First-principles data

When a vacancy of Zr in HfZrO4 (Pc) (polar orthorhombic phase, Hf and Zr in alternate (001) planes, charge -1, spin 1/2, about C1 symmetry, nucleus: Hf with 7 O at 2.05 to 2.32 Å, 4.18 Å from the atom with the most spin) is calculated with DD-PBE0 on HSE06 geometries (remark: the state is in doubt; the isotropic part lacks core polarization), the A<sub>iso</sub>(¹⁷⁷Hf) is 1.16 MHz and the b(¹⁷⁷Hf) in A∥ = a + 2b is 0.19 MHz.
We ran r2SCAN on HSE06 geometries on interstitial Ti (Ti<sub>i</sub>) in monoclinic hafnium(IV) oxide (P2<sub>1</sub>/c) (charge +1, spin 1/2, about Ci symmetry, nucleus: Hf with 7 O at 2.03 to 2.25 Å, 4.95 Å from the atom with the most spin, mean of 2 alike) (remark: hardly checked against measurements for such a metal; the isotropic part lacks core polarization) and found that its A<sub>iso</sub>(¹⁷⁷Hf) is 4.38 MHz and its b(¹⁷⁷Hf) in A∥ = a + 2b is 0.36 MHz.